DFT results

| Compound | Space group | System | Functional | Remark | Carbon-13 contact hyperfine coupling [MHz] | Anisotropic ¹³C HFC A$_{aniso}$ (A∥ = A$_{iso}$ + 2A_aniso) [MHz] | Integrated spin magnetization in the atom's Voronoi volume [electrons] |
|---|---|---|---|---|---|---|---|
| 3C-SiC | F-43m | Si-site Al adjacent to a C-on-Si antisite defect, 3C polytype, charge 0, spin 1/2, about Cs symmetry, nucleus: C with 4 C at 1.59 to 1.69 Å, part of the defect, 1.59 Å from the atom with the most spin | PBEsol on HSE06 geometries | - | -9.73 | 1.29 | 0.005 |
| cubic diamond (C) | - | Hg at a substitutional site, charge -1, spin 1/2, about C3v symmetry, nucleus: C with 4 C at 1.54 to 1.57 Å, 4.7 Å from the atom with the most spin, mean of 3 alike | PBEsol on HSE06 geometries | a mean over unlike nuclei or directions | 7.34 | 0.60 | 0.006 |